Simulation summary

When TbInO3 (P63cm) (at 300 K) is calculated with r2SCAN meta-GGA, the frequency below which heat is carried in 100 nm grains (50%) is 71 cm-1 and the frequency below which heat is carried in 100 nm grains (90%) is 150 cm-1.

We ran r2SCAN with spin–orbit coupling on holes in CdI2-type MgI2 (P-3m1) and found that its highest power factor over relaxation time (300 K) is 9.1 ×10¹⁰ W/(m K² s), its highest power factor over relaxation time (600 K) is 24 ×10¹⁰ W/(m K² s) and its highest power factor over relaxation time (900 K) is 38 ×10¹⁰ W/(m K² s).

We ran HSE06 with spin–orbit coupling on p-type carriers in AgCuSe4SnZn (I-4) and found that its Seebeck coefficient at 900 K (doping 1e+18 per cm³) is 396 μV/K, its Seebeck coefficient at 900 K (doping 1e+19 per cm³) is 486 μV/K, its Seebeck coefficient at 900 K (doping 1e+20 per cm³) is 300 μV/K and its Seebeck coefficient at 900 K (doping 1e+21 per cm³) is 140 μV/K.

When As2BaSi2 (P4_2mc) (at a temperature of 300 K) is calculated with r2SCAN+rVV10, the lattice thermal conductivity is 2.7 W/(m K), the isotopically pure lattice thermal conductivity is 2.7 W/(m K), the lattice thermal conductivity in 100 nm grains is 1.4 W/(m K), the lattice thermal diffusivity is 1.8 mm²/s, the isochoric heat capacity is 1.50 MJ/(m³ K) and the heat capacity weighted anharmonic linewidth percent of frequency is 1.1.